Relaxed structures from a DFT study of Se on Ge's site at the 90° Shockley partial in Ge (Fd-3m)

They can include metastable forms and reference structures, such as a clean host or a free molecule. Learned potentials proposed many of the starting structures, and made any amorphous part.

The defect in the dipole's cell (Ge575Se, charge +2), relaxed in r2SCAN:
576
Lattice="19.6782 -19.7375 0.0104 21.9969 19.7375 -0.0297 0 0 16.0607" pbc="T T T"
Ge 20.497 -16.855 0.012
Ge 22.782 -16.018 0.013
Ge 22.688 -13.555 0.009
Ge 18.034 -12.749 0.008
Ge 24.969 -12.69 0.007
Ge 11 -10.317 0.01
Ge 18.01 -10.28 0.008
Ge 24.945 -10.243 0.006
Ge 20.333 -9.456 0.007
Ge 20.371 -6.99 0.011
Ge 27.274 -6.984 0.001
Ge 15.727 -6.17 0.003
Ge 22.694 -6.162 0.008
Ge 29.581 -6.194 0.02
Ge 8.619 -6.147 0.007
Ge 29.642 -3.752 0.045
Ge 15.834 -3.697 0.007
Ge 22.804 -3.7 0.015
Ge 3.842 -2.876 0.018
Ge 18.205 -2.886 0.008
Ge 25.13 -2.867 0.014
Ge 18.519 -0.43 0.016
Ge 25.387 -0.411 0.009
Ge 1.14 0.414 0.027
Ge 20.85 0.414 0.001
Ge 27.727 0.413 -0.012
Ge 35.49 2.768 -0.014
Ge 7.67 2.921 -0.004
Ge 21.143 2.87 0.009
Ge 28.124 2.856 0.012
Ge 14.354 3.018 0.02
Ge 30.54 3.604 0.049
Ge 23.484 3.706 0.011
Ge 16.657 3.759 0.007
Ge 30.617 6.1 0.018
Ge 16.721 6.197 0.007
Ge 23.605 6.17 0.004
Ge 32.976 6.908 -0.016
Ge 19.027 7 0.001
Ge 25.943 6.985 0.008
Ge 12.159 9.466 -0.016
Ge 19.054 9.45 0
Ge 25.982 9.453 -0.001
Ge 14.463 10.253 0.014
Ge 21.357 10.278 -0.007
Ge 28.316 10.263 0.006
Ge 14.445 12.687 0.039
Ge 21.326 12.739 -0.013
Ge 28.295 12.742 -0.008
Ge 16.741 13.483 -0.012
Ge 23.63 13.565 -0.014
Ge 23.535 16.028 -0.018
Ge 18.917 16.826 -0.02
Ge 31.951 -3.012 0.1
Ge 3.503 -0.41 0.081
Ge 7.953 0.45 0.072
Ge 13.924 0.639 0.28
Ge 32.483 -0.646 0.415
Ge 11.603 0.648 1.309
Ge 34.818 -0.594 1.663
Ge 11.037 3.001 1.844
Ge 12.2 -6.092 1.942
Ge 12.238 -3.585 1.877
Ge 8.715 7.074 1.94
Ge 17.025 -16.86 2.007
Ge 19.325 -16.021 2.016
Ge 19.221 -13.56 2.013
Ge 26.12 -13.519 2
Ge 14.491 -12.81 2.011
Ge 21.526 -12.735 2.013
Ge 14.494 -10.311 2.007
Ge 21.495 -10.272 2.012
Ge 28.377 -10.239 1.985
Ge 16.832 -9.473 2.017
Ge 30.694 -9.487 2.003
Ge 9.838 -9.446 2.021
Ge 23.8 -9.438 2.014
Ge 30.694 -7.067 2.011
Ge 16.871 -6.991 2.023
Ge 23.833 -6.982 2.015
Ge 9.848 -6.935 2.009
Ge 19.215 -6.176 2.02
Ge 26.144 -6.163 2.008
Ge 5.044 -3.686 2.031
Ge 19.326 -3.706 2.029
Ge 26.243 -3.708 2.015
Ge 35.236 -2.991 1.978
Ge 21.672 -2.876 2.021
Ge 28.553 -2.896 2.043
Ge 7.367 -2.827 2.042
Ge 14.68 -2.822 1.992
Ge 21.921 -0.415 2.03
Ge 28.783 -0.432 1.997
Ge 17.489 0.416 2.048
Ge 24.263 0.427 2.01
Ge 39.389 0.418 1.976
Ge 4.261 2.891 2.014
Ge 17.713 2.875 2.02
Ge 24.622 2.877 2.022
Ge 34.153 3.508 1.984
Ge 20.031 3.699 2.018
Ge 27.001 3.686 2.035
Ge 6.508 3.772 1.981
Ge 13.268 3.897 2
Ge 34.147 6.032 1.984
Ge 20.145 6.16 2.011
Ge 27.107 6.157 2.019
Ge 13.295 6.304 2.012
Ge 29.472 6.933 2.042
Ge 15.607 7.03 2.012
Ge 22.462 6.994 2.011
Ge 29.503 9.433 2.015
Ge 15.616 9.459 2.018
Ge 22.504 9.459 2.005
Ge 17.914 10.266 2.009
Ge 24.824 10.284 2.004
Ge 17.881 12.709 2.006
Ge 24.804 12.752 1.998
Ge 20.166 13.551 1.995
Ge 27.125 13.581 2
Ge 20.071 16.005 1.985
Ge 22.35 16.846 1.988
Ge 22.033 19.312 1.999
Ge 32.984 -6.27 2.08
Ge 32.977 -3.845 2.126
Ge 15.175 -0.389 2.091
Ge 4.677 0.437 2.087
Ge 31.69 2.732 2.078
Ge 7.089 -0.355 2.197
Ge 31.127 0.297 2.287
Ge 11.742 -0.36 3.611
Ge 35.792 0.353 3.786
Ge 11.137 -2.77 3.912
Ge 38.201 -0.437 3.922
Ge 9.885 3.857 3.865
Ge 9.868 6.282 3.925
Ge 20.501 -16.849 4.025
Ge 22.785 -16.011 4.029
Ge 15.718 -13.587 4.014
Ge 22.681 -13.556 4.022
Ge 18.038 -12.754 4.02
Ge 24.972 -12.727 4.018
Ge 11.004 -10.313 4.023
Ge 18.015 -10.285 4.02
Ge 24.934 -10.279 4.017
Ge 20.337 -9.462 4.02
Ge 27.229 -9.462 4
Ge 13.332 -9.439 4.006
Ge 20.375 -6.997 4.023
Ge 27.235 -7.032 4.013
Ge 13.351 -6.933 3.986
Ge 29.546 -6.299 4.011
Ge 22.695 -6.165 4.021
Ge 8.69 -6.06 4.029
Ge 15.712 -6.139 4.029
Ge 29.576 -3.892 4.024
Ge 36.342 -3.763 4.015
Ge 15.789 -3.656 4.04
Ge 22.806 -3.704 4.023
Ge 8.679 -3.537 4.023
Ge 3.816 -2.883 4.028
Ge 18.181 -2.87 4.038
Ge 25.127 -2.878 4.018
Ge 3.485 -0.418 4.037
Ge 25.35 -0.418 4.014
Ge 1.16 0.426 4.011
Ge 27.668 0.387 3.986
Ge 28.152 2.821 4.046
Ge 35.479 2.817 3.967
Ge 14.287 2.908 3.986
Ge 21.148 2.872 4.03
Ge 7.618 3.021 4.016
Ge 16.599 3.704 4.021
Ge 23.489 3.709 4.026
Ge 37.8 3.681 3.979
Ge 16.697 6.159 4.019
Ge 23.613 6.177 4.019
Ge 32.993 6.914 4.002
Ge 19.007 6.973 4.017
Ge 25.952 7 4.019
Ge 12.158 7.073 4.017
Ge 19.044 9.427 4.012
Ge 12.154 9.493 4.021
Ge 26 9.476 4.011
Ge 14.471 10.242 4.03
Ge 21.345 10.268 4.011
Ge 28.341 10.3 4.013
Ge 21.318 12.729 4.003
Ge 28.344 12.796 4.004
Ge 16.729 13.526 4.009
Ge 23.62 13.556 4.003
Ge 23.518 16.016 3.995
Ge 18.916 16.846 3.984
Ge 31.813 -3.009 4.144
Ge 18.482 -0.414 4.107
Ge 14.034 0.443 4.071
Ge 20.842 0.416 4.068
Ge 30.6 3.56 4.119
Ge 30.639 6.07 4.067
Ge 14.459 12.665 4.052
Ge 8.051 0.632 4.3
Ge 31.258 -0.65 4.633
Ge 10.361 0.639 5.343
Ge 28.955 -0.629 5.774
Ge 34.939 -0.446 5.91
Ge 39.361 0.41 5.937
Ge 10.918 2.984 5.874
Ge 17.007 -16.865 6.025
Ge 19.313 -16.031 6.033
Ge 19.213 -13.567 6.033
Ge 26.116 -13.505 6.041
Ge 14.547 -12.748 6.024
Ge 21.52 -12.744 6.032
Ge 14.523 -10.269 6.013
Ge 21.487 -10.282 6.032
Ge 28.383 -10.252 6.004
Ge 9.84 -9.451 6.034
Ge 16.855 -9.453 6.026
Ge 23.792 -9.455 6.025
Ge 30.685 -9.457 6.036
Ge 16.89 -6.981 6.026
Ge 23.818 -7.003 6.03
Ge 30.686 -7.035 6.04
Ge 9.848 -6.945 6.033
Ge 19.231 -6.171 6.029
Ge 26.125 -6.196 6.021
Ge 12.195 -6.098 6.01
Ge 26.194 -3.756 6.029
Ge 5.027 -3.703 6.025
Ge 19.346 -3.706 6.033
Ge 12.225 -3.595 5.987
Ge 28.498 -3.007 6.008
Ge 21.692 -2.874 6.033
Ge 35.188 -2.92 6.003
Ge 7.331 -2.821 6.019
Ge 24.32 0.426 6.042
Ge 4.263 2.904 6.029
Ge 17.694 2.869 6.035
Ge 24.628 2.881 6.034
Ge 13.227 3.745 6.003
Ge 20.022 3.691 6.031
Ge 26.999 3.693 6.029
Ge 34.311 3.662 6.013
Ge 6.516 3.794 6.045
Ge 34.224 6.137 6.007
Ge 13.262 6.193 6.012
Ge 20.14 6.155 6.026
Ge 27.106 6.163 6.026
Ge 15.573 6.982 6.025
Ge 22.459 6.988 6.023
Ge 29.463 6.959 6.041
Ge 8.728 7.051 5.96
Ge 15.6 9.422 6.032
Ge 29.499 9.45 6.023
Ge 22.502 9.452 6.018
Ge 17.901 10.244 6.013
Ge 24.821 10.276 6.016
Ge 17.88 12.691 6.001
Ge 24.798 12.743 6.009
Ge 20.162 13.554 6.006
Ge 27.116 13.569 6.007
Ge 20.072 16.016 5.995
Ge 22.355 16.853 6
Ge 22.047 19.323 5.981
Ge 32.991 -6.273 6.063
Ge 32.972 -3.854 6.096
Ge 14.635 -2.821 6.073
Ge 6.809 -0.382 6.13
Ge 21.987 -0.419 6.054
Ge 4.508 0.434 6.07
Ge 17.311 0.423 6.115
Ge 31.986 2.798 6.108
Ge 14.888 -0.351 6.214
Ge 32.654 0.388 6.323
Ge 10.231 -0.391 7.622
Ge 10.86 -2.805 7.918
Ge 27.964 0.359 7.886
Ge 36.047 0.372 7.918
Ge 9.887 3.845 7.915
Ge 20.493 -16.853 8.046
Ge 22.779 -16.018 8.046
Ge 15.725 -13.57 8.04
Ge 22.686 -13.555 8.042
Ge 18.044 -12.742 8.043
Ge 24.968 -12.69 8.04
Ge 11.008 -10.303 8.045
Ge 18.016 -10.272 8.041
Ge 24.944 -10.244 8.037
Ge 13.344 -9.462 8.024
Ge 20.338 -9.452 8.04
Ge 27.248 -9.426 8.012
Ge 13.379 -6.972 8.002
Ge 20.376 -6.986 8.044
Ge 27.273 -6.983 8.029
Ge 15.733 -6.165 8.036
Ge 22.701 -6.161 8.04
Ge 29.582 -6.188 8.046
Ge 8.62 -6.147 8.037
Ge 36.347 -3.799 7.981
Ge 8.537 -3.669 8.029
Ge 15.839 -3.693 8.04
Ge 22.813 -3.695 8.046
Ge 29.629 -3.744 8.046
Ge 3.842 -2.874 8.047
Ge 18.212 -2.883 8.042
Ge 25.145 -2.87 8.035
Ge 25.533 -0.424 7.985
Ge 38.352 -0.435 7.98
Ge 20.868 0.412 8.045
Ge 28.203 2.828 7.996
Ge 35.517 2.809 8.022
Ge 7.669 2.922 8.028
Ge 21.146 2.869 8.04
Ge 30.618 3.585 8.045
Ge 23.486 3.704 8.036
Ge 37.819 3.699 8.022
Ge 16.652 3.76 8.038
Ge 30.648 6.092 8.033
Ge 16.719 6.197 8.036
Ge 23.605 6.168 8.032
Ge 9.86 6.269 7.971
Ge 32.999 6.927 8.016
Ge 12.159 7.046 8.015
Ge 19.024 7 8.029
Ge 25.943 6.984 8.03
Ge 19.054 9.45 8.024
Ge 12.156 9.472 8.022
Ge 25.983 9.454 8.026
Ge 14.467 10.24 8.04
Ge 21.355 10.282 8.022
Ge 28.315 10.271 8.027
Ge 21.325 12.743 8.015
Ge 28.295 12.747 8.018
Ge 16.738 13.501 8.001
Ge 23.63 13.569 8.016
Ge 23.535 16.032 8.011
Ge 18.917 16.833 7.999
Ge 31.943 -2.998 8.132
Ge 3.499 -0.409 8.113
Ge 18.53 -0.428 8.055
Ge 1.134 0.416 8.062
Ge 7.954 0.451 8.104
Ge 14.351 3.018 8.051
Ge 14.454 12.668 8.052
Ge 13.919 0.639 8.312
Ge 32.548 -0.654 8.569
Ge 11.6 0.648 9.341
Ge 34.817 -0.629 9.769
Ge 12.238 -3.584 9.908
Ge 11.036 3.001 9.876
Ge 26.12 -13.517 10.033
Ge 14.497 -12.807 10.048
Ge 21.526 -12.734 10.048
Ge 14.497 -10.308 10.041
Ge 21.498 -10.271 10.046
Ge 28.376 -10.234 10.019
Ge 30.687 -9.473 10.042
Ge 23.803 -9.434 10.047
Ge 23.839 -6.979 10.049
Ge 30.686 -7.046 10.05
Ge 9.848 -6.932 10.042
Ge 26.151 -6.158 10.04
Ge 12.201 -6.09 9.975
Ge 26.243 -3.704 10.048
Ge 35.267 -3.021 10.012
Ge 14.68 -2.822 10.023
Ge 28.803 -0.455 10.047
Ge 21.994 -0.417 10.048
Ge 24.379 0.411 10.011
Ge 39.363 0.408 10.024
Ge 4.261 2.892 10.046
Ge 24.646 2.871 10.03
Ge 34.186 3.512 10.035
Ge 20.032 3.702 10.046
Ge 27.025 3.666 10.013
Ge 6.508 3.774 10.013
Ge 13.266 3.897 10.031
Ge 34.154 6.038 10.022
Ge 27.117 6.146 10.025
Ge 20.144 6.162 10.039
Ge 13.295 6.303 10.043
Ge 29.473 6.949 10.039
Ge 15.608 7.026 10.043
Ge 22.461 6.995 10.037
Ge 8.714 7.077 9.974
Ge 29.502 9.445 10.029
Ge 15.618 9.453 10.046
Ge 22.503 9.46 10.033
Ge 17.914 10.266 10.029
Ge 24.823 10.284 10.03
Ge 17.883 12.708 10.018
Ge 24.803 12.752 10.027
Ge 20.166 13.553 10.023
Ge 27.124 13.582 10.029
Ge 20.067 16.008 10.011
Ge 22.347 16.849 10.016
Ge 22.017 19.312 10.029
Ge 17.024 -16.866 10.055
Ge 19.323 -16.023 10.056
Ge 19.22 -13.561 10.051
Ge 16.835 -9.471 10.051
Ge 9.84 -9.443 10.053
Ge 16.876 -6.988 10.056
Ge 32.997 -6.322 10.098
Ge 19.222 -6.172 10.053
Ge 33.024 -3.907 10.099
Ge 5.042 -3.686 10.061
Ge 19.337 -3.701 10.062
Ge 21.69 -2.873 10.054
Ge 28.558 -2.904 10.058
Ge 7.365 -2.827 10.072
Ge 15.174 -0.388 10.121
Ge 4.677 0.438 10.117
Ge 17.486 0.418 10.077
Ge 31.717 2.783 10.125
Ge 17.712 2.877 10.05
Ge 7.089 -0.354 10.228
Ge 31.11 0.358 10.213
Ge 11.74 -0.36 11.641
Ge 11.134 -2.77 11.942
Ge 9.884 3.856 11.896
Ge 24.979 -12.712 12.05
Ge 13.329 -9.442 12.039
Ge 27.247 -9.428 12.035
Ge 13.351 -6.935 12.018
Ge 36.366 -3.807 12.045
Ge 38.161 -0.448 11.975
Ge 35.728 0.262 11.965
Ge 1.155 0.424 12.038
Ge 35.456 2.74 12.024
Ge 14.288 2.906 12.015
Ge 7.618 3.02 12.047
Ge 23.501 3.703 12.038
Ge 37.773 3.652 12.026
Ge 23.616 6.172 12.04
Ge 9.868 6.281 11.956
Ge 32.986 6.909 12.036
Ge 19.008 6.977 12.045
Ge 25.958 6.989 12.033
Ge 12.157 7.073 12.047
Ge 19.043 9.432 12.038
Ge 26.002 9.469 12.033
Ge 21.345 10.268 12.04
Ge 28.34 10.299 12.037
Ge 21.316 12.729 12.033
Ge 28.342 12.795 12.032
Ge 16.743 13.497 12.032
Ge 23.619 13.554 12.032
Ge 23.513 16.015 12.025
Ge 18.922 16.841 12.017
Ge 20.506 -16.848 12.06
Ge 22.789 -16.006 12.062
Ge 15.703 -13.612 12.053
Ge 22.689 -13.548 12.055
Ge 18.026 -12.766 12.056
Ge 11.004 -10.315 12.057
Ge 18.011 -10.294 12.054
Ge 24.95 -10.258 12.05
Ge 20.335 -9.464 12.053
Ge 20.38 -6.996 12.055
Ge 27.265 -6.986 12.051
Ge 22.702 -6.159 12.055
Ge 29.578 -6.213 12.06
Ge 8.688 -6.06 12.059
Ge 15.711 -6.14 12.06
Ge 29.598 -3.769 12.08
Ge 15.79 -3.656 12.07
Ge 22.822 -3.697 12.06
Ge 8.677 -3.537 12.053
Ge 31.922 -3.103 12.139
Ge 3.812 -2.885 12.058
Ge 18.183 -2.869 12.066
Ge 25.151 -2.863 12.059
Ge 3.481 -0.42 12.064
Ge 18.495 -0.413 12.123
Ge 25.426 -0.408 12.064
Ge 14.032 0.443 12.1
Ge 20.864 0.414 12.072
Ge 27.773 0.42 12.072
Ge 21.157 2.872 12.05
Ge 28.133 2.866 12.062
Ge 30.534 3.643 12.108
Ge 16.6 3.706 12.051
Ge 30.62 6.125 12.071
Ge 16.698 6.161 12.051
Ge 12.154 9.492 12.051
Ge 14.474 10.229 12.062
Ge 14.469 12.648 12.084
Se 32.226 -0.62 12.26
Ge 8.051 0.631 12.33
Ge 10.36 0.639 13.374
Ge 10.919 2.983 13.904
Ge 14.496 -10.312 14.043
Ge 28.385 -10.248 14.034
Ge 12.193 -6.099 14.04
Ge 12.224 -3.595 14.016
Ge 35.287 -2.932 14.047
Ge 7.328 -2.822 14.049
Ge 39.36 0.392 13.968
Ge 34.188 3.507 14.045
Ge 13.229 3.743 14.032
Ge 34.155 6.03 14.04
Ge 13.264 6.189 14.04
Ge 22.464 6.984 14.049
Ge 8.729 7.053 13.989
Ge 22.503 9.449 14.046
Ge 17.903 10.24 14.047
Ge 24.824 10.27 14.044
Ge 17.882 12.684 14.039
Ge 24.797 12.738 14.037
Ge 20.162 13.55 14.039
Ge 27.116 13.563 14.038
Ge 20.069 16.01 14.031
Ge 22.352 16.85 14.033
Ge 22.048 19.319 14.011
Ge 17.006 -16.88 14.058
Ge 19.31 -16.034 14.064
Ge 19.215 -13.569 14.063
Ge 26.119 -13.503 14.071
Ge 14.493 -12.809 14.055
Ge 21.522 -12.738 14.062
Ge 21.495 -10.273 14.062
Ge 9.835 -9.452 14.064
Ge 16.834 -9.478 14.056
Ge 30.686 -9.452 14.063
Ge 23.803 -9.437 14.056
Ge 16.879 -6.999 14.055
Ge 23.839 -6.978 14.063
Ge 30.689 -7.027 14.075
Ge 9.846 -6.945 14.063
Ge 32.995 -6.28 14.087
Ge 19.222 -6.18 14.058
Ge 26.151 -6.15 14.06
Ge 5.025 -3.707 14.055
Ge 19.34 -3.713 14.061
Ge 26.248 -3.694 14.072
Ge 21.687 -2.877 14.062
Ge 28.568 -2.89 14.099
Ge 14.634 -2.821 14.101
Ge 34.692 -0.546 14.073
Ge 21.976 -0.419 14.069
Ge 28.884 -0.446 14.088
Ge 4.506 0.433 14.097
Ge 17.315 0.423 14.133
Ge 24.304 0.43 14.058
Ge 31.738 2.772 14.099
Ge 4.266 2.903 14.058
Ge 17.699 2.869 14.063
Ge 24.616 2.885 14.061
Ge 20.029 3.693 14.054
Ge 26.979 3.705 14.065
Ge 6.518 3.796 14.075
Ge 20.143 6.157 14.053
Ge 27.097 6.172 14.055
Ge 15.574 6.984 14.059
Ge 29.452 6.968 14.072
Ge 15.6 9.424 14.071
Ge 29.493 9.455 14.054
Ge 33.061 -3.859 14.158
Ge 6.808 -0.383 14.159
Ge 14.891 -0.352 14.239
Ge 31.271 0.328 14.424
Ge 10.231 -0.391 15.652
Ge 10.859 -2.805 15.948
Ge 36.056 0.354 15.88
Ge 9.888 3.844 15.944
Ge 27.248 -9.426 16.041
Ge 13.375 -6.98 16.03
Ge 36.355 -3.829 16.044
Ge 38.355 -0.445 16.014
Ge 37.791 3.685 16.037
Ge 9.861 6.268 15.998
Ge 12.161 7.042 16.04
Ge 15.713 -13.586 16.064
Ge 13.335 -9.472 16.051
Ge 8.536 -3.669 16.058
